Computed values

C4H6N6O3 (C2/c, #15), at 4 GPa
functional: TASK
hole eff. mass (directional harmonic avg.): 3.436 m₀

Hg6MgTe7 (R3m, #160)
functional: r2SCAN meta-GGA
volumetric mass density: 7.124 g/cm^3
average nearest-neighbor distance ⟨dNN⟩: 2.837 Å
unit cell dimension a: 4.647 Å
cell parameter along the c axis: 79.32 Å
average distance from the Mg site to its 4 nearest neighbors: 2.807 Å

IrMoNi (P2_1/m, #11), -1.5% biaxial strain in the (001) plane, other dimensions held
functional: DFT-LDA
electronic density of states near the Fermi level (within about 0.2 eV): 0.728 states/eV per atom

CdZnTe2 (R3m), -3% biaxial strain in the (0001) plane
functional: r2SCAN meta-GGA
remark: without LO-TO splitting
top zone-centre optical mode: 177 1/cm

BeMg5SSe5 (R3, #146)
functional: HSE06 hybrid DFT
average volume per atom: 23.9 Å3/atom

Hf2S10Sn3 (P-3m1, #164)
functional: r²SCAN+D3(BJ)
average volume per atom: 22.6 Å3/atom

Ga3Se3S (R-3m)
functional: TM
electronic density of states near the Fermi level (within about 0.4 eV): 0.265 states/eV per atom

CoLi3Ni12 (P4/mmm, #123)
functional: r2SCAN meta-GGA
theoretical bandgap energy: 0.00 eV

CdHfKS4Tl (I222, #23)
functional: HSE06 hybrid DFT
enthalpy of formation: -1.11 eV/atom

CuO6Y3 (P-1, #2)
functional: MACE-MPA-0 (machine-learned potential)
incompressibility: 143 GPa

carbon dioxide (Pa-3, #205), at 3 GPa
functional: TASK
remark: doubtful
hole eff. mass (directional harmonic avg.): 4.128 m₀

MnPtNi2 (P4/mmm)
functional: DFT (PBEsol)
average volume per atom: 12.1 Å3/atom